First-principles data

| formula | space group | system | functional | remark | result | experiment |
|---|---|---|---|---|---|---|
| Fr2CsK3Br6 | C2/m | - | PBEsol | - | volume 41.4 Å³ per atom | - |
| CaLa₂Ru | R-3m | - | MS-PBEl | - | formation energy -0.11 eV per atom | - |
| VRu5 | Cmmm | - | PBEsol | - | lowest optical phonon at the zone centre (negative if imaginary) 137.3 cm⁻¹ | - |
| Cd₄Zn₃S₆Se | R3m | +1% (0001) biaxial strain | r2SCAN | - | volume 23.5 Å³ per atom | - |
| MgZn₄S₃Se₂ | R3m | - | r2SCAN | - | lowest optical phonon at the zone centre (negative if imaginary) 40.53 cm⁻¹; mean electronic relative permittivity 5.395; long-wavelength refractive index (mean over directions) 2.323; birefringence (extraordinary less ordinary index) -0.029 | - |
| Zr₂AuGa | P4/mmm | - | PBEsol | - | lowest optical phonon at the zone centre (negative if imaginary) 93.74 cm⁻¹; resistivity from phonons at 300 K (in the basal plane) 23.40 μΩ cm; resistivity from phonons at 300 K (along c) 49.02 μΩ cm; electron-phonon coupling constant λ 0.612; electrons' mean free path at 300 K 4.431 nm | - |
| Hf₂ZrCN₂ | P3m1 | -1.5% uniaxial strain parallel to [11-20] | r2SCAN | - | mean transverse strain 0.341 % | - |
| Ca2PtPd | P4/mmm | - | PET-OMat-S (machine-learned potential) | - | formation energy -0.76 eV per atom | - |
| MgGeSb₂O₈ | C2/m | - | LDA | doubtful: it includes the strain energy of another functional's geometry | formation energy -1.79 eV per atom | - |
| lonsdaleite (C) | P6₃/mmc | - | r2SCAN | - | shear modulus (Hill average) 554.4 GPa; Young's modulus (Hill average) 1179 GPa; elastic constant C11 1244 GPa; elastic constant C12 94.38 GPa; elastic constant C13 5.80 GPa; elastic constant C33 1355 GPa | C (diamond, Fd-3m): shear modulus 536 GPa (Voigt average of single-crystal constants), Young's modulus 1000 GPa (298 K) |
| ScHfZnSn | P4mm | - | PBEsol | - | resistivity times mean free path, ρλ (mean over directions) 12.33 10⁻¹⁶ Ω m²; resistivity times mean free path, ρλ (in the basal plane) 10.66 10⁻¹⁶ Ω m²; resistivity times mean free path, ρλ (along c) 17.96 10⁻¹⁶ Ω m²; Poisson's ratio (Hill average) 0.335; longitudinal speed of sound in a polycrystal 3.985 km/s; transverse speed of sound in a polycrystal 1.987 km/s | - |
| SrHg₂Ge₂ | I4/mmm | - | PBEsol+D3(BJ) | - | density of states within about 0.2 eV of the Fermi level 0.392 states/eV per atom | - |